Calculations on Li3PS4 in Pmn21 with DD-r2SCANH yield a calculated band gap of 4.90 eV.